ordered PbS0.25Se0.25Te0.5 [R-3m], neutral point defect V_Se, 32-atom host supercell, chemical potentials taken from the elemental phases
functional: HSE06 hybrid DFT
remark: doubtful: it includes the strain energy of another functional's geometry
formation enthalpy: 2.5 eV